Calculated properties

r2SCAN gives the Mössbauer hyperfine parameters of 193Ir in Cr2RhIr5 (Amm2) a ⟨δ⟩ relative to Ir metal of 0.73 mm/s.
r2SCAN predicts that the Mössbauer hyperfine parameters of 193Ir in Ti2Ir5Pt (Pbam) has a ⟨δ⟩ relative to Ir metal of 0.63 mm/s.
r2SCAN predicts that the Mössbauer hyperfine parameters of 193Ir in Ca2FeIr4Si3 (P-4m2) has a ⟨δ⟩ relative to Ir metal of 0.81 mm/s.
r2SCAN predicts that the 193Ir Mössbauer spectrum of Cs2Na2IrO4 (C2/m) has a ⟨δ⟩ relative to Ir metal of 1.76 mm/s.
r2SCAN gives the Mössbauer hyperfine parameters of 193Ir in La2MgIr4Sn3 (P-4m2) a ⟨δ⟩ relative to Ir metal of -0.02 mm/s.
r2SCAN gives the Mössbauer hyperfine parameters of 193Ir in Ba2MgIr4Ge4 (Cmcm) a ⟨δ⟩ relative to Ir metal of -0.25 mm/s.
r2SCAN gives the Mössbauer hyperfine parameters of 193Ir in Ta4Ir5 (I4/mmm) a ⟨δ⟩ relative to Ir metal of 0.68 mm/s.
r2SCAN gives the Mössbauer hyperfine parameters of 193Ir in CrRu2Ir5 (Fmm2) a ⟨δ⟩ relative to Ir metal of 0.59 mm/s.
r2SCAN gives the Mössbauer hyperfine parameters of 193Ir in Ce2FeIr3Si4 (P-4m2) a ⟨δ⟩ relative to Ir metal of 0.21 mm/s.
r2SCAN gives the Mössbauer hyperfine parameters of 193Ir in MgTi2CrIr2Al2 (P-4m2) a ⟨δ⟩ relative to Ir metal of 0.97 mm/s.
r2SCAN predicts that the 193Ir Mössbauer spectrum of Ca2Ir3Ga5 (Ibam) has a ⟨δ⟩ relative to Ir metal of -0.09 mm/s.
r2SCAN predicts that the Mössbauer hyperfine parameters of 193Ir in Ba2Ir3AuSn4 (P-4m2) has a ⟨δ⟩ relative to Ir metal of 0.01 mm/s.
r2SCAN predicts that the 193Ir Mössbauer spectrum of GdIrIn (P-62m) has a ⟨δ⟩ relative to Ir metal of 1.11 mm/s.
r2SCAN predicts that the Mössbauer hyperfine parameters of 193Ir in Ir4Ag2B3 (Amm2) has a ⟨δ⟩ relative to Ir metal of -0.52 mm/s.
r2SCAN predicts that the Mössbauer hyperfine parameters of 193Ir in Ba2Ir3Al9 (Cmcm) has a ⟨δ⟩ relative to Ir metal of 0.31 mm/s.
r2SCAN predicts that the Mössbauer hyperfine parameters of 193Ir in Ti2Ni3Ir3 (Pmmm) has a ⟨δ⟩ relative to Ir metal of 1.08 mm/s.
r2SCAN gives the Mössbauer hyperfine parameters of 193Ir in Sc4Ir3Pt (P4/mmm) a ⟨δ⟩ relative to Ir metal of 1.22 mm/s.
r2SCAN gives the Mössbauer hyperfine parameters of 193Ir in Zr2RhIr3Si4 (P-4m2) a ⟨δ⟩ relative to Ir metal of 0.97 mm/s.
r2SCAN gives the Mössbauer hyperfine parameters of 193Ir in Y3IrO6 (R-3) a ⟨δ⟩ relative to Ir metal of -2.04 mm/s.
r2SCAN gives the Mössbauer hyperfine parameters of 193Ir in Ti4NbIr5 (P4/mmm) a ⟨δ⟩ relative to Ir metal of 1.27 mm/s.
r2SCAN predicts that the Mössbauer hyperfine parameters of 193Ir in Y2MgIr4Ge3 (P-4m2) has a ⟨δ⟩ relative to Ir metal of 0.30 mm/s.
r2SCAN predicts that the 193Ir Mössbauer spectrum of Y6Ir5Au (Cmmm) has a ⟨δ⟩ relative to Ir metal of 1.52 mm/s.
r2SCAN predicts that the Mössbauer hyperfine parameters of 193Ir in V2Ir3Al (P4/mmm) has a ⟨δ⟩ relative to Ir metal of 0.86 mm/s.
r2SCAN gives the 193Ir Mössbauer spectrum of SrIr3Si2 (Imma) a ⟨δ⟩ relative to Ir metal of -0.34 mm/s.